formula  space group  case  theory  remark  result
tetragonal Al5 Fe2 Ti1  I4/mmm  (100) slab, 7.8 Å film  EAM (force field)  -  surface energy per unit area 1.19 J m⁻²
cubic Ag1 Al2 Co1  Fm-3m  -  EAM (force field)  without LO-TO splitting  maximum zone-center phonon frequency (no LO-TO splitting) 218 cm⁻¹
tetragonal C1 Co1 Pd1 Y2  P4/mmm  substitutional cadmium on the palladium site (Cd_Pd), 1 in 6  HSE06  -  ΔE_sub 1.23 eV
orthorhombic Ca3 Cr1 N3  Cmcm  (001) slab, 5.0 Å film  r2SCAN  -  magnetic moment 0.14 Bohr magnetons per atom
BaSrCuGe  R3m  -  r²SCAN+rVV10  -  mean density of states in a window of roughly ±0.2 eV centred on E_F 0.679 states/eV per atom; average Fermi velocity 3.185 10⁵ m/s
cubic Nb1 Os1 Sb1  F-43m  neutral osmium-on-antimony antisite defect (Os_Sb), 24-atom cell, from the pure elements  r2SCAN  -  defect formation enthalpy ΔH_f 3.72 eV
cubic Co4 Ir1 Ta1  F-43m  -  r2SCAN  -  unit-cell parameter a 6.662 Å
orthorhombic Mo3 Ta3 W2  Immm  (010) slab, 4.5 Å film  r²SCAN+SOC  -  work function φ 4.61 eV
Nb2Pt3S6Se4  P3m1  neutral S vacancy (site 1 of 6), 45-atom cell  vdW-DF3-opt2  -  mean density of states in a window of roughly ±0.4 eV centred on E_F 0.269 states/eV per atom
orthorhombic C2 Co1 La1  Amm2  (110) slab, 11.8 Å film  BEEF-vdW  doubtful: it includes the strain energy of another functional's geometry  surface energy per unit area 1.30 J m⁻²
NaIn2GaF6  Fm-3m  neutral Ga-on-Na antisite, 40-atom cell  r²SCAN+SOC  -  calculated largest gap near E_F 2.644 eV; calculated gap between the highest occupied and lowest unoccupied levels 2.644 eV
Y2PtAl  P4/mmm  (110) surface, 12.5 Å film  PBEsol  -  surface energy per unit area 1.28 J m⁻²
trigonal C3 Si2 Ti1  P3m1  -  HSE06  -  calculated band gap E_g 1.97 eV
orthorhombic Ag1 Au1 La2 Mg4  Amm2  substitutional aluminum on the magnesium site (Al_Mg) (next to 2 Ag, 1 Au, 5 La and 4 Mg), 1 in 16  HSE12s  -  mean density of states in a window of roughly ±0.4 eV centred on E_F 0.529 states/eV per atom
tetragonal AlSb (aluminum antimonide)  P4_2/mnm  (101) slab, 11.3 Å film  LDA  doubtful: it includes the strain energy of another functional's geometry  surface energy per unit area 0.62 J m⁻²
monoclinic Hf1 Nb1 Ni1 Si2  C2/m  -  N12  doubtful: it includes the strain energy of another functional's geometry  formation energy per atom -1.02 eV/atom